We ran r2SCAN meta-GGA on Sr2PbZrO6 (space group Fm-3m) (remark: doubtful: it includes the strain energy of another functional's geometry) and found that its formation energy from the elements is -2.73 eV atom⁻¹.
When MgAl2S2Se2 (space group I41md) is calculated with DFT (PBE) (remark: doubtful: it includes the strain energy of another functional's geometry), the formation energy from the elements is -1.10 eV atom⁻¹.
We ran DFT-LDA on Zn2PBr (space group R3m) and found that its formation energy from the elements is -0.45 eV atom⁻¹.
When Ge7C (space group P3m1) is calculated with MACE-MPA-0 (machine-learned potential), the formation energy from the elements is 0.31 eV atom⁻¹.
We ran r2SCAN meta-GGA on PtNi3CuAl3 (space group P4mm) (remark: doubtful: it includes the strain energy of another functional's geometry) and found that its formation energy from the elements is -0.61 eV atom⁻¹.
We ran revTPSS on MoSiC2 (space group P6_3mc) (remark: doubtful: it includes the strain energy of another functional's geometry) and found that its formation energy from the elements is 0.27 eV atom⁻¹.
We ran DFT (PBE) on an isolated sheet of TiPtSe4 and found that its formation energy from the elements is -0.67 eV atom⁻¹.
We ran DFT (PBEsol) on Ti2GaSi (space group P6_3/mmc) and found that its formation energy from the elements is -0.34 eV atom⁻¹.